According to DFT (PBEsol), a nanosheet of SnGe₅S₄Se₈ (remark: doubtful: the reference from which the result counts may be unsound) has a mixing energy relative to isostructural Sn₃S₂Se₄ and Ge₃S₂Se₄ sheets of 7.700 meV per atom.
According to hybrid DFT (HSE06), a nanosheet of Sn₃Ge₃S₄Se₈ (remark: doubtful: it includes the strain energy of another functional's geometry) has a mixing energy relative to isostructural Sn₃S₂Se₄ and Ge₃S₂Se₄ sheets of 9.961 meV per atom.